Calculated properties

MACE-MPA-0 (machine-learned potential) gives Cd$_{3}$Se$_{2}$SnTe$_{2}$ (Fmm2, no. 42) a formation energy from the elements of -0.38 eV per atom.